First-principles data

Ba₅Sn₃ (I4/mcm), r²SCAN geometry / HSE06 + Boltzmann transport with a constant mean free path (remark: the same calculation in r2SCAN missed its lab check; its Fermi surface is small, so slight doping could change this greatly; so anisotropic that a polycrystal's value can lie far from the mean) / normal Hall coefficient at 295 K (low field along a, negative for n-type conduction): -202 ×10⁻¹⁰ m³/C / low-field ordinary R_H (295 K, H ∥ c): 401 ×10⁻¹⁰ m³/C / direction-averaged ordinary low-field Hall coefficient R_H at 295 K (negative for electrons): -0.914 ×10⁻¹⁰ m³/C
ε-TaN (P6̄2m), r²SCAN geometry / r2SCAN with spin–orbit coupling + Boltzmann transport with a constant mean free path (remark: the same calculation in r2SCAN missed its lab check; the mean Hall coefficient's sign depends on the scattering that is assumed) / normal Hall coefficient at 295 K (low field along a, negative for n-type conduction): -0.543 ×10⁻¹⁰ m³/C / low-field ordinary R_H (295 K, H ∥ c): -3.18 ×10⁻¹⁰ m³/C / direction-averaged ordinary low-field Hall coefficient R_H at 295 K (negative for electrons): -1.42 ×10⁻¹⁰ m³/C
Y₃Ge₄ (Cmcm), r2SCAN-optimized geometry with lattice parameters a < b < c / HSE06 + Boltzmann transport with a constant mean free path (remark: the same calculation in r2SCAN missed its lab check) / normal Hall coefficient at 295 K (low field along a, negative for n-type conduction): 2.03 ×10⁻¹⁰ m³/C / ordinary low-field Hall coefficient R_H for B ∥ b at 295 K (negative for electrons): 11.6 ×10⁻¹⁰ m³/C / low-field ordinary R_H (295 K, H ∥ c): 6.87 ×10⁻¹⁰ m³/C / direction-averaged ordinary low-field Hall coefficient R_H at 295 K (negative for electrons): 6.84 ×10⁻¹⁰ m³/C
YAuSi (P6₃/mmc), r²SCAN geometry / r2SCAN with spin–orbit coupling + Boltzmann transport with a constant relaxation time (remark: the same calculation in r2SCAN missed its lab check on Hall coefficients for a constant mean free path; the mean Hall coefficient's sign depends on the scattering that is assumed) / normal Hall coefficient at 295 K (low field along a, negative for n-type conduction): 0.711 ×10⁻¹⁰ m³/C / low-field ordinary R_H (295 K, H ∥ c): 16.0 ×10⁻¹⁰ m³/C / direction-averaged ordinary low-field Hall coefficient R_H at 295 K (negative for electrons): 5.82 ×10⁻¹⁰ m³/C
cubic ZrC / PBEsol + Boltzmann transport with electron-phonon scattering (remark: the same calculation in r2SCAN missed its lab check on Hall coefficients for a constant mean free path) / low-field ordinary Hall constant at 295 K (positive if hole-like): 4.47 ×10⁻¹⁰ m³/C / 295 K carrier Hall mobility (phonon scattering only): 28 cm²/(V s)
CaIn (Pm3̄m), r²SCAN geometry / PBEsol + Boltzmann transport with a constant mean free path (remark: the same calculation in r2SCAN missed its lab check; the lattice has imaginary phonons at 295 K in one or more functionals; the mean Hall coefficient's sign depends on the scattering that is assumed) / low-field ordinary Hall constant at 295 K (positive if hole-like): 0.755 ×10⁻¹⁰ m³/C
LiMgPdSb (F-43m), r2SCAN structure / r2SCAN with spin–orbit coupling + Boltzmann transport with a constant mean free path (remark: the same calculation in r2SCAN missed its lab check; the lattice has imaginary phonons at 295 K in one or more functionals) / low-field ordinary Hall constant at 295 K (positive if hole-like): 0.170 ×10⁻¹⁰ m³/C
δ-ZrH₂ (Fm3̄m), r²SCAN geometry / PBEsol + Boltzmann transport with a constant relaxation time (remark: the same calculation in r2SCAN missed its lab check on Hall coefficients for a constant mean free path; the lattice has imaginary phonons at 295 K in one or more functionals) / low-field ordinary Hall constant at 295 K (positive if hole-like): -1.73 ×10⁻¹⁰ m³/C
La3Ni2B2N3 (I4/mmm), r2SCAN structure / LAK + Boltzmann transport with a constant mean free path (remark: the same calculation in r2SCAN missed its lab check; so anisotropic that a polycrystal's value can lie far from the mean) / normal Hall coefficient at 295 K (low field along a, negative for n-type conduction): -4.28 ×10⁻¹⁰ m³/C / low-field ordinary R_H (295 K, H ∥ c): -1.38 ×10⁻¹⁰ m³/C / direction-averaged ordinary low-field Hall coefficient R_H at 295 K (negative for electrons): -3.31 ×10⁻¹⁰ m³/C
tetragonal YC2 (I4/mmm), r2SCAN structure / r2SCAN with spin–orbit coupling + Boltzmann transport with a constant mean free path (remark: the same calculation in r2SCAN missed its lab check) / normal Hall coefficient at 295 K (low field along a, negative for n-type conduction): -2.41 ×10⁻¹⁰ m³/C / low-field ordinary R_H (295 K, H ∥ c): -2.04 ×10⁻¹⁰ m³/C / direction-averaged ordinary low-field Hall coefficient R_H at 295 K (negative for electrons): -2.28 ×10⁻¹⁰ m³/C
CoB (Pnma), r2SCAN structure, axes b < c < a / r2SCAN + Boltzmann transport with a constant relaxation time (remark: this method missed its lab check on Hall coefficients for a constant mean free path; it has a gap, or nearly one, in some functional, so may be no metal) / normal Hall coefficient at 295 K (low field along a, negative for n-type conduction): -47.8 ×10⁻¹⁰ m³/C / ordinary low-field Hall coefficient R_H for B ∥ b at 295 K (negative for electrons): -91.9 ×10⁻¹⁰ m³/C / low-field ordinary R_H (295 K, H ∥ c): 1.95 ×10⁻¹⁰ m³/C / direction-averaged ordinary low-field Hall coefficient R_H at 295 K (negative for electrons): -45.9 ×10⁻¹⁰ m³/C
RbBi2 (Fd-3m), r2SCAN structure / PBEsol + Boltzmann transport with a constant relaxation time (remark: the same calculation in r2SCAN missed its lab check on Hall coefficients for a constant mean free path; without dispersion, so weakly bound layers or chains may lie too far apart) / low-field ordinary Hall constant at 295 K (positive if hole-like): -0.420 ×10⁻¹⁰ m³/C
Y5Pt3 (P63/mcm), r2SCAN structure / LAK + Boltzmann transport with a constant mean free path (remark: the same calculation in r2SCAN missed its lab check; the mean Hall coefficient's sign depends on the scattering that is assumed; so anisotropic that a polycrystal's value can lie far from the mean) / normal Hall coefficient at 295 K (low field along a, negative for n-type conduction): -0.639 ×10⁻¹⁰ m³/C / low-field ordinary R_H (295 K, H ∥ c): 3.02 ×10⁻¹⁰ m³/C / direction-averaged ordinary low-field Hall coefficient R_H at 295 K (negative for electrons): 0.580 ×10⁻¹⁰ m³/C
ScAgSn (P6̄2m), r²SCAN geometry / HSE06 + Boltzmann transport with a constant mean free path (remark: the same calculation in r2SCAN missed its lab check; so anisotropic that a polycrystal's value can lie far from the mean) / normal Hall coefficient at 295 K (low field along a, negative for n-type conduction): -27.1 ×10⁻¹⁰ m³/C / low-field ordinary R_H (295 K, H ∥ c): 51.1 ×10⁻¹⁰ m³/C / direction-averaged ordinary low-field Hall coefficient R_H at 295 K (negative for electrons): -1.06 ×10⁻¹⁰ m³/C
Zr₂Ga₃ (Fdd2), r2SCAN-optimized geometry with lattice parameters c < a < b / HSE06 + Boltzmann transport with a constant relaxation time (remark: the same calculation in r2SCAN missed its lab check on Hall coefficients for a constant mean free path) / normal Hall coefficient at 295 K (low field along a, negative for n-type conduction): 1.54 ×10⁻¹⁰ m³/C / ordinary low-field Hall coefficient R_H for B ∥ b at 295 K (negative for electrons): 0.360 ×10⁻¹⁰ m³/C / low-field ordinary R_H (295 K, H ∥ c): 5.92 ×10⁻¹⁰ m³/C / direction-averaged ordinary low-field Hall coefficient R_H at 295 K (negative for electrons): 2.61 ×10⁻¹⁰ m³/C
Hf₃Al₃C₅ (P6₃/mmc), r²SCAN geometry / r2SCAN + Boltzmann transport with a constant relaxation time (remark: this method missed its lab check on Hall coefficients for a constant mean free path; so anisotropic that a polycrystal's value can lie far from the mean; numerically unsure, as it hardly conducts in one direction) / normal Hall coefficient at 295 K (low field along a, negative for n-type conduction): -6.27 ×10⁻¹⁰ m³/C / low-field ordinary R_H (295 K, H ∥ c): -5.17 ×10⁻¹⁰ m³/C / direction-averaged ordinary low-field Hall coefficient R_H at 295 K (negative for electrons): -5.90 ×10⁻¹⁰ m³/C